Computed values

formula & method & remark & result \\
\hline
Σ19 (32-50) twin boundary in WC-type MoP & DFT-r2SCAN & - & minimum Mo-Mo distance 2.89 Å; minimum Mo-P distance 2.32 Å; minimum P-P distance 2.66 Å \\
gas-phase dissociation SiMe2(NH2)2 → SiMe(NH2)2 + CH3 & CCSD(T)//ωB97X-D3(BJ) & not checked against measurements & bond strength (BDE, 0 K) 3.97 eV \\